When an atomically thin sheet of monoclinic HgTeSe2 (C2/m) (3-layer-thick film) is calculated with HSEsol, the electron affinity is 4.23 eV.

We ran DFT (r2SCAN) on an Er_Ti center (6-fold site) in titanium dioxide(B) (site fraction 1/12) and found that its substitutional energy is 1.57 eV.

We ran hybrid DFT (HSE06) on the (010) surface of Pb5CdSe6 (C2/m) (19.1 Å film) and found that its theoretical lowest direct bandgap is 1.153 eV.

When cubic Cd3MgTe4 (P-43m) is calculated with OFR2, the theoretical largest Eg near the Fermi energy is 1.288 eV and the theoretical highest occupied to lowest unoccupied eigenvalue gap is 1.288 eV.

We ran DFT (r2SCAN) on a neutral Te-on-S antisite (site 1 of 3) in Zn5S3Te2 (Cm) (30-atom cell, from the pure elements) and found that its defect formation energy is 0.87 eV.

We ran DFT-PBEsol on monoclinic Ga4In4As3Sb5 (Cm) and found that its K0 is 51 GPa.

We ran DFT (r2SCAN) on the (110) surface of In2S3 (Imm2) (11.2 Å film) and found that its electron affinity is 4.64 eV.

We ran hybrid DFT (HSE06) on a neutral V_N center in monoclinic CaAsN (P2_1/m) (48-atom host supercell, chemical potentials taken from the elemental phases) (remark: doubtful: the cell isn't fully relaxed) and found that its defect formation energy is 0.45 eV.

We ran rev-vdW-DF2 on a neutral V_Hf center in tetragonal AgAuHf (I4mm) (supercell of 27 atoms) and found that its density of states within about 0.4 eV of the Fermi energy is 0.419 states/eV per atom.

When a (110)-oriented tetragonal ZnFe4Hf5 surface (P4/mmm) (film thickness 8.8 Å) is calculated with DFT-PBEsol, the density of states within about 0.2 eV of the Fermi energy is 0.928 states/eV per atom.

When a neutral Ti_Bi center in tetragonal BiGaPd2Ti2 (I-42d) (supercell of 24 atoms) is calculated with DFT-PBEsol, the theoretical highest occupied to lowest unoccupied eigenvalue gap is 0.000 eV.

We ran DFT (r2SCAN) on cubic AgNiMg2 (Fm-3m) and found that its density of states within about 0.2 eV of the Fermi energy is 0.422 states/eV per atom and its Fermi velocity averaged over the Fermi surface is 8.135 10⁵ m/s.